Calculated properties

When Ru₅NbSi₄ in P4/mmm is calculated with TM (remark: doubtful), the mean density of states in a window of roughly ±0.2 eV centred on EF is 0.361 states/eV per atom.
When AlRuMo (110) in I4mm (10.4 Å film) is calculated with LDA, the mean density of states in a window of roughly ±0.2 eV centred on EF is 0.619 states/eV per atom.
When Al₃RhRu₂ (10-10) in P-3m1 (14.6 Å film) is calculated with HSE12s, the mean density of states in a window of roughly ±0.2 eV centred on EF is 0.312 states/eV per atom.
We ran r²SCAN on Al₂PtBa (001) in Cmcm (7.3 Å film) (remark: doubtful) and found that its mean density of states in a window of roughly ±0.2 eV centred on EF is 0.680 states/eV per atom.
We ran r²SCAN on a slab model of the (110) surface of AlRh₂Ta (about 10 Å thick, with Sn for the outermost Al) and found that its mean density of states in a window of roughly ±0.2 eV centred on EF is 0.559 states/eV per atom.
We ran HSE on Ga₂ZnPt₂ (100) in P4/mbm (3.5 Å film) and found that its mean density of states in a window of roughly ±0.2 eV centred on EF is 0.469 states/eV per atom.
When TiNaCs₂Cl₆ (110) in Fm-3m (14.6 Å film) is calculated with GGA-PBEsol, the mean density of states in a window of roughly ±0.2 eV centred on EF is 0.663 states/eV per atom, the spin polarisation in the vicinity of the Fermi level is 100 % and the largest on-site spin moment is 0.936 μB.
We ran vdW-DF3-opt2 on Zr₈N₃O₂ (110) in C2/m (5.5 Å film) and found that its mean density of states in a window of roughly ±0.2 eV centred on EF is 0.881 states/eV per atom.
When CaBe2Ge2-type Pd₂SrSb₂ (100) (13.9 Å film) is calculated with r²SCAN, the mean density of states in a window of roughly ±0.2 eV centred on EF is 0.450 states/eV per atom.
When SnFe₃Hf₂ (10-10) in P6₃/mmc (13.1 Å film) is calculated with GGA-PBEsol (remark: doubtful), the mean density of states in a window of roughly ±0.2 eV centred on EF is 0.712 states/eV per atom and the spin polarisation in the vicinity of the Fermi level is -17.08 %.
When NiFeY₂Ge₄ (010) in Amm2 (10.2 Å film) is calculated with HSE, the mean density of states in a window of roughly ±0.2 eV centred on EF is 0.346 states/eV per atom, the spin polarisation in the vicinity of the Fermi level is 6.66 % and the largest on-site spin moment is 3.243 μB.
We ran SCAN+rVV10 on the (001) surface of MgIrGe in P4/nmm (12.3 Å film) and found that its mean density of states in a window of roughly ±0.2 eV centred on EF is 0.434 states/eV per atom.
When PtCo₂ (100) in C2/m (11.6 Å film) is calculated with HSE, the mean density of states in a window of roughly ±0.2 eV centred on EF is 0.245 states/eV per atom, the spin polarisation in the vicinity of the Fermi level is -7.86 % and the largest on-site spin moment is 2.345 μB.
We ran r²SCAN on SnAu (100) in Pnma (8.7 Å film) and found that its mean density of states in a window of roughly ±0.2 eV centred on EF is 0.466 states/eV per atom.
When a two-dimensional structure of ScIBr in P2₁/m (4 layers) is calculated with r2SCAN+D3(BJ) (remark: doubtful: the cells may differ in a second way, such as a distortion that only some of them made, so their differences needn't come from the stated change), the mean density of states in a window of roughly ±0.2 eV centred on EF is 0.678 states/eV per atom.
When the (100) surface of HfVGe in P4/nmm (14.6 Å film) is calculated with vdW-DF3-opt1, the mean density of states in a window of roughly ±0.2 eV centred on EF is 0.690 states/eV per atom.
We ran r²SCAN on the (100) surface of Ba3Ge4 in Immm (10.6 Å film) and found that its mean density of states in a window of roughly ±0.2 eV centred on EF is 0.365 states/eV per atom.
We ran LDA on ZnTi₆As₂ in P-62m and found that its mean density of states in a window of roughly ±0.2 eV centred on EF is 0.746 states/eV per atom.
We ran LDA on a (0001) film of V4Mo (about 9 Å thick ({111} on the underlying cubic axes), with Ta for the outermost V) and found that its mean density of states in a window of roughly ±0.2 eV centred on EF is 1.534 states/eV per atom.
When NiNbB₂ (001) in Pnma (4.1 Å film) is calculated with HSE, the mean density of states in a window of roughly ±0.2 eV centred on EF is 0.445 states/eV per atom.
We ran HSE on ZnCaBa₄ (110) in P4/mmm (8.7 Å film) and found that its mean density of states in a window of roughly ±0.2 eV centred on EF is 0.938 states/eV per atom.
When VTaB₄ (11-20) in P6/mmm (7.6 Å film) is calculated with r2SCAN+D3(BJ)-ATM+SOC, the mean density of states in a window of roughly ±0.2 eV centred on EF is 0.281 states/eV per atom.
When MnPdLaGe₂ (100) in I-4m2 (8.5 Å film) is calculated with GGA-PBEsol, the mean density of states in a window of roughly ±0.2 eV centred on EF is 0.801 states/eV per atom, the spin polarisation in the vicinity of the Fermi level is -11.43 % and the largest on-site spin moment is 3.256 μB.
We ran GGA-PBEsol on IrTi₂ (100) in I4/mmm (7.6 Å film) and found that its mean density of states in a window of roughly ±0.2 eV centred on EF is 1.093 states/eV per atom.
We ran HSE12 on the (010) surface of YIr2B2 in Fddd (4.6 Å film) and found that its mean density of states in a window of roughly ±0.2 eV centred on EF is 0.491 states/eV per atom.
We ran GGA-PBEsol on Co₄YBaP₄ (101) in P4/mmm (3.5 Å film) and found that its mean density of states in a window of roughly ±0.2 eV centred on EF is 0.868 states/eV per atom, its spin polarisation in the vicinity of the Fermi level is -41.98 % and its largest on-site spin moment is 0.589 μB.
When RhIr₄ in I4/m is calculated with r2SCAN+SOC, the mean density of states in a window of roughly ±0.2 eV centred on EF is 0.959 states/eV per atom.
When Fe₄ZrSi₂ (001) in P4₂/mnm (9.2 Å film) is calculated with r2SCAN+rVV10, the mean density of states in a window of roughly ±0.2 eV centred on EF is 0.599 states/eV per atom, the spin polarisation in the vicinity of the Fermi level is -33.87 % and the largest on-site spin moment is 2.890 μB.
We ran HSE on AlYC (110) in Cmcm (9.7 Å film) and found that its mean density of states in a window of roughly ±0.2 eV centred on EF is 0.377 states/eV per atom.
We ran HSE on the (010) surface of BaPd2Al5 in Immm (11.0 Å film) and found that its mean density of states in a window of roughly ±0.2 eV centred on EF is 0.338 states/eV per atom.
We ran GGA-PBEsol on AuInAs₂ in C2/m and found that its mean density of states in a window of roughly ±0.2 eV centred on EF is 0.233 states/eV per atom, its Fermi velocity averaged over the Fermi surface is 9.262 10⁵ m/s, its Voigt–Reuss–Hill shear modulus is 30.60 GPa, its Young's modulus (Voigt–Reuss–Hill average) is 79.41 GPa, its VRH Poisson's ratio is 0.298 and its polycrystalline longitudinal elastic wave velocity vl is 3.458 km s⁻¹.
When a slab model of the (010) surface of Ga₆NiCo₅ (about 12 Å thick ({110} on the underlying cubic axes), with Rh for the outermost Co) is calculated with GGA-PBEsol, the mean density of states in a window of roughly ±0.2 eV centred on EF is 0.458 states/eV per atom.